Calculated properties

r²SCAN predicts that Mg4Zn7 [C2/m, no. 12] has a mean Bader charge (Mg) of 1.52 e and a mean Bader charge (Zn) of -0.84 e.